Simulation summary

According to r²SCAN, HfZn3 (P63/mmc) has a theoretical density of 9.94 g/cm^3, a decomposition energy ΔEd (compound minus competing phases) of 8 meV per atom, a cohesive energy of 2.93 eV per atom and a total DOS at the Fermi energy of 0.45 per eV per atom.
According to r2SCAN+rVV10, Mg4InPSe4 (P3m1) has a theoretical density of 4.34 g/cm^3, a decomposition energy ΔEd (compound minus competing phases) of 32 meV per atom, a cohesive energy of 3.64 eV per atom and a total DOS at the Fermi energy of 0.02 per eV per atom.
According to GGA-PBEsol, OsBaO₃ (Pm-3m, #221) has a theoretical density of 9.85 g/cm^3, a decomposition energy ΔEd (compound minus competing phases) of 121 meV per atom and a total DOS at the Fermi energy of 0.66 per eV per atom.
At the r²SCAN level, Ba2HfReO6 (Fm-3m) shows a theoretical density of 8.79 g/cm^3 and a cohesive energy of 6.49 eV per atom.
At the r²SCAN level, Ba2NiRuTe6 (P21/c) shows a theoretical density of 6.31 g/cm^3, a decomposition energy ΔEd (compound minus competing phases) of 83 meV per atom and a cohesive energy of 3.82 eV per atom.
At the r²SCAN level, Ni2CuSi2 (P21/m) shows a theoretical density of 6.79 g/cm^3, a decomposition energy ΔEd (compound minus competing phases) of 72 meV per atom, a cohesive energy of 4.82 eV per atom and a total DOS at the Fermi energy of 0.29 per eV per atom.
At the r2SCAN+U level, Tm₂CeO₄ (C2/m, #12) shows a theoretical density of 8.63 g/cm^3 and a decomposition energy ΔEd (compound minus competing phases) of 146 meV per atom.
At the r²SCAN level, Y2PaRh2 (C2/c) shows a theoretical density of 8.52 g/cm^3, a decomposition energy ΔEd (compound minus competing phases) of 15 meV per atom, a cohesive energy of 5.85 eV per atom and a total DOS at the Fermi energy of 0.81 per eV per atom.
At the r2SCAN+rVV10 level, BiPd₂Sc (Fm-3m, #225) shows a theoretical density of 10.45 g/cm^3, a cohesive energy of 4.61 eV per atom and a total DOS at the Fermi energy of 0.315 per eV per atom.
According to r²SCAN, VTi₂LiS₄ (P-3m1, #164) has a theoretical density of 3.70 g/cm^3, a decomposition energy ΔEd (compound minus competing phases) of 34 meV per atom, a cohesive energy of 4.95 eV per atom and a total DOS at the Fermi energy of 0.33 per eV per atom.
According to r²SCAN, AlCuN (I-42d, #122) has a theoretical density of 5.01 g/cm^3, a decomposition energy ΔEd (compound minus competing phases) of 919 meV per atom, a cohesive energy of 4.26 eV per atom and a total DOS at the Fermi energy of 0.11 per eV per atom.
According to r²SCAN, AlBPN (R3m) has a theoretical density of 2.99 g/cm^3, a decomposition energy ΔEd (compound minus competing phases) of 189 meV per atom and a cohesive energy of 5.36 eV per atom.
At the r²SCAN level, SrHf2O5 (P21/c) shows a theoretical density of 9.38 g/cm^3, a decomposition energy ΔEd (compound minus competing phases) of 101 meV per atom and a cohesive energy of 7.20 eV per atom.
At the r2SCAN+rVV10 level, TaN2 (C2/m) shows a theoretical density of 10.06 g/cm^3, a decomposition energy ΔEd (compound minus competing phases) of 72 meV per atom and a cohesive energy of 7.08 eV per atom.
At the r²SCAN level, Pt2Rh3O7 (P3) shows a theoretical density of 10.00 g/cm^3, a decomposition energy ΔEd (compound minus competing phases) of 97 meV per atom, a cohesive energy of 4.67 eV per atom and a total DOS at the Fermi energy of 0.12 per eV per atom.
According to rev-vdW-DF2, Sn₂Cs₂Se₃ (P2₁3, #198) has a theoretical density of 4.80 g/cm^3.
At the r²SCAN level, PdIr₂Ge (P4/mmm, #123) shows a theoretical density of 16.30 g/cm^3, a cohesive energy of 5.56 eV per atom and a total DOS at the Fermi energy of 0.454 per eV per atom.
According to r2SCAN+rVV10, SbB₂O₃F₃ (P2₁, #4) has a theoretical density of 3.86 g/cm^3, a decomposition energy ΔEd (compound minus competing phases) of 4 meV per atom and a cohesive energy of 5.50 eV per atom.
According to r2SCAN+rVV10, Nb₂S₅ (C2/m, #12) has a theoretical density of 4.07 g/cm^3, a decomposition energy ΔEd (compound minus competing phases) of 25 meV per atom, a cohesive energy of 5.19 eV per atom and a total DOS at the Fermi energy of 0.23 per eV per atom.
At the r2SCAN+U+rVV10 level, AlNi₂BiO₆ (C2, #5) shows a theoretical density of 6.45 g/cm^3 and a decomposition energy ΔEd (compound minus competing phases) of 116 meV per atom.
At the r²SCAN level, Hf₂GeN₄ (Pnma, #62) shows a theoretical density of 10.25 g/cm^3, a decomposition energy ΔEd (compound minus competing phases) of 118 meV per atom and a cohesive energy of 6.29 eV per atom.
According to r2SCAN+rVV10, MoLi₃O₅ (R-3m, #166) has a theoretical density of 3.13 g/cm^3, a decomposition energy ΔEd (compound minus competing phases) of 114 meV per atom and a cohesive energy of 4.86 eV per atom.
According to r2SCAN+rVV10, Sn₅MgN₄ (P2/m, #10) has a theoretical density of 6.98 g/cm^3, a decomposition energy ΔEd (compound minus competing phases) of 291 meV per atom, a cohesive energy of 3.78 eV per atom and a total DOS at the Fermi energy of 0.19 per eV per atom.
At the r²SCAN level, GaGdO₂ (R-3m, #166) shows a theoretical density of 6.72 g/cm^3, a decomposition energy ΔEd (compound minus competing phases) of 105 meV per atom, a cohesive energy of 5.82 eV per atom and a total DOS at the Fermi energy of 0.08 per eV per atom.